Crystal, Space group, Method, Remark, Alloy formation enthalpy from the I4/mmm parent compounds CaZn₂Si₂ and CaZn₂Ge₂ [meV/atom]
CaGeSiZn₂, Cmcm, r2SCAN-L, doubtful: it includes the strain energy of another functional's geometry, 2.056